W₂Fe₄O₉ (No. 9) / r2SCAN+U / ΔH_f -1.75 eV/atom
CdCl2-type MnCl₂ / r2SCAN+U+rVV10 / ΔH_f -1.64 eV/atom [measured: formation enthalpy = -482.4 kJ/mol, or -1.667 eV/atom (298 K)]
O3-TiNaO₂ / r²SCAN / average volume per atom 10.6 Å^3/atom
Zr5O2N (C2/c) / r²SCAN / shear modulus of elasticity 110 GPa / Young's modulus E 275 GPa
K5CaCu5O6 (C2/m) / r2SCAN+U / ΔH_f -1.35 eV/atom
Sn₄Ti₉O₂₆ (No. 136) / B3LYP / average volume per atom 11.1 Å^3/atom
V₄N₅ (No. 194) / PBEsol / shear modulus of elasticity 232 GPa / Young's modulus E 568 GPa
ZnMg₂As₂ (No. 142), temperature: 300 / Boltzmann equation in PET-MAD, on a structure that the potential relaxed and DFT didn't / MLIP-BTE fraction of phonon thermal conductivity arising from intermode tunneling at 300 K 38.40 % / τ_4ph⁻¹/τ_tot⁻¹ for heat-carrying phonons at T = 300 K (machine-learned potential, Boltzmann equation) 10.3 % / phonon MFP at 50% of cumulative κ_L at 300 K from the Boltzmann transport equation with an MLIP 25.0 nm / lattice contribution to the a-axis thermal conductivity at 300 K (MLFF + BTE) 0.98 W/m-K / BTE-calculated LTC along the b axis at 300 K using a machine-learning force field (MLFF) 0.98 W/m-K / κ_L along c at 300 K (MLIP-BTE) 0.81 W/m-K
SnHf₄Pt₅S₂₀ (No. 10) / r2SCAN+rVV10 / incompressibility 44 GPa
CuMoTi₂ (No. 123) / r²SCAN / average volume per atom 15.1 Å^3/atom
LiNi2H4 (Cmcm) / r²SCAN / average volume per atom 6.4 Å^3/atom
Na3Ca3Mg3Sb2PTe3 (P31m) / r²SCAN / density 3.56 g cm⁻³ / energy of cohesion 3.10 eV/atom
PbPo (No. 194) / r2SCAN+rVV10 / incompressibility 40 GPa
Co3P (Cmcm), (010) surface / r²SCAN / E_surf 1.75 J/m^2
Bi₃Rh (No. 204) / r²SCAN / incompressibility 78 GPa
NaC₆ (No. 166) / linear response in PBEsol / electron-phonon coupling constant λ 0.78